We ran DFT-LDA on trigonal titanium disulfide in P$\bar{3}$m1, trigonal and found that its density of states N(E) averaged over approximately E$_F$ ± 0.2 eV is 0.206 states/eV per atom and its mean Fermi velocity ⟨v$_F$⟩ is 3.545 10⁵ m/s.